revTPSS predicts that the (110) surface of AgGaOS (space group P21/c) (9.2 Å film) has a conduction band minimum below the vacuum level of 4.2 eV.
HSE06 predicts that the Pt₆Y₂Si (001) surface (space group C2/m, monoclinic) (film thickness 11.7 Å) has an average DOS within approximately ±0.2 eV of the Fermi level of 0.316 states/eV per atom.
MACE-MPA-0 (machine-learned potential) gives a neutral Ti-on-Al antisite defect (Ti_Al) in Al₂Ti (space group I4/mmm, tetragonal) (Ti-rich case, periodic cell with 27 atoms) (remark: doubtful: it relaxed to a cell whose proportions differ from the given one's by over 8%) a formation energy of -0.9 eV.
r2SCAN gives the Pt₈Ge (100) surface (space group I4/mmm, tetragonal) (film thickness 4.1 Å) a work function of 5.1 eV.
HSE06 predicts that KNa2BO3 (space group Pmmn) has a calculated largest energy gap near the Fermi level of 4.676 eV and a calculated HOMO-LUMO gap of 4.676 eV.
r2SCAN predicts that the niobium oxide arsenate (100) surface (space group P4/n, tetragonal) (film thickness 6.6 Å) has a specific surface energy of 1.0 J/m2.
HSE06 gives the NiLaCa₂ (110) surface (space group P4mm, tetragonal) (film thickness 5.0 Å) an average DOS within approximately ±0.2 eV of the Fermi level of 0.720 states/eV per atom.
PBEsol predicts that MgZn3Sn2O8 (space group Imm2) has a calculated largest energy gap near the Fermi level of 1.153 eV and a calculated HOMO-LUMO gap of 1.153 eV.
PET-OMat-S (machine-learned potential) predicts that a neutral Sb-on-As antisite defect (Sb_As) (site 5 of 5) in Al₅InAs₅Sb (space group Cm, monoclinic) (36-atom supercell, elemental reference states) has a formation energy of 0.7 eV.
LDA predicts that a (001) film of RhTa (approximately 11 Å in thickness, {0001}-oriented in the parent hexagonal frame, iridium in place of the outermost rhodium) has a calculated Eg of 0.0 eV.
HSE03 predicts that GaMn₂Ge (space group I4mm, tetragonal) has an average DOS within approximately ±0.2 eV of the Fermi level of 0.431 states/eV per atom, a spin polarization near the Fermi level of -41.30 % and a highest spin magnetic moment among all atomic sites of 3.879 μ_B.
HISS gives a (100) film of CsCdAs (about 9 Å thick (on the ordered crystal's own axes), with Sb for the outermost As) a calculated Eg of 1.0 eV.
r2SCAN gives a sheet of Zr₃Hf₂Se₇Te₃ (space group Cm, monoclinic) (1-layer) a conduction band minimum below the vacuum level of 5.0 eV.
PBEsol predicts that the Al₂Zn₂Mg₇ (010) surface (space group C2/m, monoclinic) (film thickness 8.2 Å) has a work function of 3.5 eV.
r2SCAN+rVV10 gives a neutral O vacancy (next to 1 Nb and 2 Ni) in NiNbO4 (space group I41md) (36-atom cell, from the pure elements) a formation energy of 1.6 eV.
PET-MAD-S 1.6 (machine-learned potential) predicts that Ga5Al2N5AsP (space group Cm) has a V/N of 13 Å³ per atom.